Calculated properties

When O-deficient, Eu-doped monoclinic HfO$_{2}$ (P21/c), 12.5% of cation sites holding Eu and 3.12% of O sites empty for charge neutrality (σ = 0, single SQS configuration, Hf$_{28}$Eu$_{4}$O$_{62}$) is calculated with r²SCAN+rVV10, the effective CN of Eu is 6.6, the mean Eu bond length is 2.318 Å, the effective CN of Hf is 6.5, the mean Hf bond length is 2.121 Å, the effective CN of O is 3.3 and the mean O bond length is 2.135 Å.